Simulation summary

Q: What does HSE06 hybrid DFT give for LaY<sub>4</sub> intermetallic in R-3m?
A: The C<sub>33</sub> is 68.36 GPa, the C<sub>44</sub> is 11.73 GPa, the Poisson's ratio (Hill) is 0.304, the polycrystalline longitudinal elastic wave velocity v<sub>l</sub> is 3.401 km/s, the S-wave velocity of the polycrystalline material is 1.806 km/s and the θ<sub>D</sub>^el is 184.6 K.

Task: estimate the GGA-PBEsol result for La<sub>2</sub>S<sub>2</sub>HF in Ama2.
Answer: cell volume per atom 18.2 Å³ per atom

Task: estimate the GGA-PBEsol result for GaVO4 in Pnc2.
Answer: B<sub>0</sub> 191 GPa

Q: What does HSE06 hybrid DFT give for SnMoS<sub>2</sub>Te<sub>2</sub> in P-6m2 (remark: doubtful: it includes the strain energy of another functional's geometry)?
A: The enthalpy of formation is -0.19 eV/atom.

Task: estimate the HSE06 hybrid DFT result for stannite Cu<sub>2</sub>ZnSiS<sub>4</sub> in I-42m (ε<sub>biax</sub> = -1.6% in the (110) plane).
Answer: strong-absorption edge at α = 10 × 10⁴ cm⁻¹ 3.992 eV, reflectivity R(λ = 589 nm) 18.37 %, n at 589 nm 2.500, extinction coefficient k at 589 nm 0.000, n at 193 nm 2.672 and extinction coefficient k at 193 nm 1.409

Q: What does r2SCAN meta-GGA give for Cs<sub>2</sub>RbKCd<sub>4</sub>Sb<sub>4</sub> in C2/m (P = 2 GPa)?
A: The a-axis length is 22.80 Å, the b-axis lattice constant is 4.803 Å, the cell parameter along the c axis is 8.306 Å, the theoretical density is 5.202 g/cm³, the mean nearest-neighbor separation is 3.112 Å and the minimum distance from Cs to its nearest neighbors is 3.927 Å.

Q: What does vdW-DF give for Zr<sub>2</sub>CoZn intermetallic in P4/mmm (in the unit cell of Ti<sub>2</sub>CoZn)?
A: The computed bandgap energy is 0.00 eV.

Task: estimate the HSE06+D3 result for PbBr4 in C2/c (at 8 GPa).
Answer: m<sub>e</sub>* 0.37 m_e

Task: estimate the r2SCAN meta-GGA result for HfNbCrN3 in C2.
Answer: density of states within about 0.4 eV of the Fermi energy 0.406 states/eV per atom, near-E<sub>F</sub> spin polarization 21.14 % and highest spin moment of any atom 2.660 μ_B

Q: What does GGA-PBEsol give for Fe4CoSn4 in I4/m?
A: The net magnetization is 1.02 μB per atom.

Q: What does r2SCAN+D3(BJ) give for MgTe in P-3m1?
A: The m<sub>e</sub>* is 0.30 m_e.

Q: What does r2SCAN meta-GGA give for HfTi<sub>3</sub>Si<sub>2</sub>C<sub>6</sub> in P3m1 (remark: doubtful: it includes the strain energy of another functional's geometry)?
A: The enthalpy of formation is -0.27 eV/atom.

Q: What does GGA-PBEsol give for the lanthanum gold germanide La<sub>4</sub>Au<sub>3</sub>Ge in Pmm2?
A: The wavenumber of the lowest-lying optical phonon at the Brillouin zone centre (negative if imaginary) is 28.36 cm^-1.

Task: estimate the MACE-MPA-0 (machine-learned potential) result for HfZr2NbS8 in C222 (remark: without LO-TO splitting).
Answer: maximum zone-center phonon frequency (no LO-TO splitting) 363 cm^-1

Task: estimate the EV93 result for Ba2CaMoO6 in C2/m (remark: doubtful).
Answer: m<sub>e</sub>* 0.98 m_e

Task: estimate the GGA-PBEsol result for TiTaNbMo<sub>6</sub> intermetallic in P312 (ε<sub>biax</sub> = +0.75% in the (0001) plane).
Answer: density of states within about 0.2 eV of the Fermi energy 0.723 states/eV per atom, total energy per atom referenced to zero strain 1.173 meV/atom and avg. in-plane stress (+ = tension) 1.991 GPa

Task: estimate the r2SCAN meta-GGA result for Co<sub>3</sub>GaAl<sub>2</sub>In intermetallic in C2/m ((001) plane strained biaxially by -4.5%, remaining dimensions unchanged).
Answer: density of states within about 0.2 eV of the Fermi energy 0.367 states/eV per atom, near-E<sub>F</sub> spin polarization 24.18 % and highest spin moment of any atom 0.488 μ_B

Q: What does GGA-PBEsol give for Ta2CrZn in P4/mmm (remark: without LO-TO splitting)?
A: The maximum zone-center phonon frequency (no LO-TO splitting) is 257 cm^-1.

Q: What does rVV10 give for Au<sub>2</sub>ClF<sub>3</sub> in C2 (C2 site ordering, fraction of unlike pairs = 38%)?
A: The enthalpy of formation is -0.79 eV/atom.

Q: What does MACE-MPA-0 (machine-learned potential) give for RuPd2NiSi4 in Pm?
A: The G<sub>H</sub> is 70.89 GPa, the aggregate Young's modulus Y (VRH) is 185.5 GPa, the Poisson's ratio (Hill) is 0.308, the polycrystalline longitudinal elastic wave velocity v<sub>l</sub> is 5.934 km/s, the S-wave velocity of the polycrystalline material is 3.123 km/s and the θ<sub>D</sub>^el is 432.9 K.

Task: estimate the GGA-PBEsol result for the barium scandium copper selenide BaScCuSe<sub>3</sub> in Cmcm (ε_[100] = -1.5%, uniaxial).
Answer: m<sub>e</sub>* 0.66 m_e

Q: What does r2SCAN+SOC give for Ca<sub>8</sub>Pd<sub>5</sub>AuZn<sub>2</sub> intermetallic in Fmm2 (Fmm2 site ordering, fraction of unlike pairs = 50%)?
A: The density of states within about 0.4 eV of the Fermi energy is 0.444 states/eV per atom.

Q: What does HSE03+SOC give for C<sub>10</sub>H<sub>8</sub>Br<sub>2</sub>I<sub>2</sub>Sb<sub>2</sub>Pt in P-1?
A: The computed bandgap energy is 0.00 eV.

Q: What does HSE06+BSE give for HfZr<sub>3</sub>S<sub>6</sub>Se<sub>2</sub> in P3m1?
A: The median optical transition energy is 3.619 eV.